Computed values

PET-OMat-S (machine-learned potential) predicts that a substitutional antimony impurity at the tin site in zirconium tin phosphide (Zr5Sn3P) in P6_3/mcm, hexagonal (1 in 12) has a ΔE_sub of -0.29 eV. PBEsol predicts that a substitutional calcium impurity at the lutetium site in lutetium manganese selenide (Lu2MnSe4) in I4_1/amd, tetragonal (1 in 8) has a ΔE_sub of 1.02 eV. r2SCAN predicts that a substitutional silicon impurity at the aluminum site (site 1 of 4) in Al7P6As in Imm2, orthorhombic (1 in 14) has a ΔE_sub of 2.13 eV. r2SCAN predicts that Ta substituting for Rh in Ti2Rh in I4/mmm (1 in 9) has a ΔE_sub of 2.84 eV. r2SCAN gives Bi substituting for Ta in Hf3TaMn4 in P4/mmm (1 in 4) (remark: doubtful: two programs disagree under PBEsol) a ΔE_sub of 2.04 eV. HSE06 predicts that a substitutional tin impurity at the antimony site (site 1 of 2) in calcium bismuth antimonide (Ca8BiSb5) in I-4, tetragonal (1 in 10) (remark: doubtful: it includes the strain energy of another functional's geometry) has a ΔE_sub of 1.29 eV. r2SCAN+D3(BJ) predicts that a substitutional sulfur impurity at the tellurium site in Y8GeTe3Se3 in R-3m, rhombohedral (1 in 6) (remark: doubtful: it includes the strain energy of another functional's geometry) has a ΔE_sub of -1.42 eV. HSE06 gives Sc substituting for Y (next to 2 Ir and 4 Te) in Y4IrTe3 in Cmmm (1 in 16) a ΔE_sub of 0.54 eV. r2SCAN gives a substitutional arsenic impurity at the tin site in NiAs-type SnPt in P6_3/mmc, hexagonal (1 in 24) a ΔE_sub of 0.88 eV. PBEsol predicts that Pt substituting for In in orthorhombic InS in Pnnm (1 in 16) (remark: doubtful) has a ΔE_sub of 1.23 eV. MACE-MPA-0 (machine-learned potential) gives Pt substituting for Ag (10-fold site) in SrAgO2 in C2/m (1 in 6) a ΔE_sub of -0.87 eV. PET-OMat-S (machine-learned potential) predicts that Ta substituting for Hf in HfZrTiTe6 in P3m1 (1 in 4) (remark: doubtful: it includes the strain energy of another functional's geometry) has a ΔE_sub of 1.53 eV. vdW-DF-cx predicts that a substitutional chlorine impurity at the tellurium site (site 5 of 5) in lanthanum telluride (La2Te5) in P2_1/m, monoclinic (1 in 20) (remark: doubtful: it includes the strain energy of another functional's geometry) has a ΔE_sub of -0.52 eV. MACE-MPA-0 (machine-learned potential) gives a substitutional rubidium impurity at the barium site in barium scandium ruthenium oxide (Ba2ScRuO6) in Fm-3m, cubic (1 in 6) (remark: not the ground state) a ΔE_sub of 3.50 eV. HSE06 gives a substitutional lead impurity at the aluminum site in Hf-Ti-Al compound HfTi2Al4 in I4/mmm, tetragonal (1 in 16) a ΔE_sub of 1.07 eV. vdW-DF-C09 gives Re substituting for Ti in TiRh3 in Pm-3m (1 in 8) (remark: doubtful: it includes the strain energy of another functional's geometry) a ΔE_sub of 1.66 eV.